{"compound": "bare NiSi(010), in the setting Pnma, whose b is the shortest axis", "system": "W atom (bonded to 5 Cl, and to 2 Si and 2 Ni of the surface) of intact adsorbed WCl5, coverage 0.89 per nm²", "method": "PBEsol ΔSCF on r²SCAN+rVV10 geometries", "remark": "not checked against measurements; the thin slab distorts; the surface is metastable, as it has a lower form; at best metastable, as a reacted form is lower; about the mean of a spin-split line; less sure for a transition metal in a compound", "W 4f7/2 BE shift from W with 6 bonded F neighbors in WF6 vapor (WF of the adsorbate-free surface added) [eV]": -8.53}
{"compound": "clean (111) surface of iridium", "system": "W atom (in Cl4W; bonded to 4 Cl, and to 2 Ir of the surface) of the adsorbed product of the step WCl5 → WCl4* + Cl*, coverage 0.98 per nm²", "method": "r²SCAN ΔSCF on r²SCAN+rVV10 geometries", "remark": "not checked against measurements; the product may have lower forms; about the mean of a spin-split line; less sure for a transition metal in a compound", "W 4f7/2 BE shift from W with 6 bonded F neighbors in WF6 vapor (WF of the adsorbate-free surface added) [eV]": -7.87, "initial-state W 4f7/2 binding energy shift (vs. W bound to 6 F in gaseous WF6, work function of the adsorbate-free surface added) [eV]": -3.56, "final-state (FS) term of the W 4f7/2 CLS (ref. W bound to 6 F in WF6 gas, adsorbate-free surface WF added) [eV]": -4.31}
{"compound": "hydroxylated (111) surface of MgO with a bridging OH coverage of 13.1 nm⁻²", "system": "W atom (in F5W; bonded to 5 F, and to O of the surface) of reacted WF6 (split into F5OW (with O from the slab, with no bond to the surface) and F (on Mg)), coverage 1.09 per nm²", "method": "PBEsol ΔSCF on r²SCAN+rVV10 geometries", "remark": "not checked against measurements; other products may be lower; less sure, as electrons probably drifted into a level that the hole pulls down; less sure for a transition metal in a compound", "ΔBE(W 4f7/2) vs. gas-phase WF6 (reference W bonded to 6 F) [eV]": -5.83}
{"compound": "bare (110) face of GaAs", "system": "W atom (in F5W; bonded to 5 F, and to As of the surface) of the adsorbed product of the step WF6 → WF5* + F*, coverage 0.74 per nm²", "method": "PBEsol ΔSCF on r²SCAN+rVV10 geometries", "remark": "not checked against measurements; the product may have lower forms; less sure, as electrons probably drifted into a level that the hole pulls down; less sure for a transition metal in a compound", "ΔBE(W 4f7/2) vs. gas-phase WF6 (reference W bonded to 6 F) [eV]": -5.46}